Computed values

SiSn(100) slab in No. 58, 12.0 Å film, hydrogen-capped
functional: LAK
conduction band minimum below the vacuum level: 3.36 eV

W (tungsten)
functional: HSE03
remark: doubtful
density of electronic states g(E) within roughly 0.4 eV on either side of the Fermi level: 0.390 states/eV per atom

Ir2Fe in No. 164
functional: DFT (r2SCAN)
cell parameter a: 2.699 angstrom
lattice constant c: 6.471 angstrom

GaAgMg2Se3S in No. 8
functional: DFT (PBEsol)
electron effective mass m*: 0.15 mₑ

RbI3 (rubidium triiodide) in No. 62, (010) face, 13.1 Å film
functional: DFT (LDA)
conduction band minimum below the vacuum level: 4.18 eV

Ti4C3O in No. 166, neutral titanium-site vacancy (VTi) (next to 6 C), 32-atom cell
functional: mBEEF
density of electronic states g(E) within roughly 0.4 eV on either side of the Fermi level: 0.200 states/eV per atom

Al5Ni3PtRu(110) slab in No. 99, 8.4 Å film
functional: vdW-DF2
density of electronic states g(E) within roughly 0.2 eV on either side of the Fermi level: 0.514 states/eV per atom

BiInAu in No. 156, neutral native gold interstitial (Au_i), 36-atom cell
functional: HSE12s
density of electronic states g(E) within roughly 0.4 eV on either side of the Fermi level: 0.349 states/eV per atom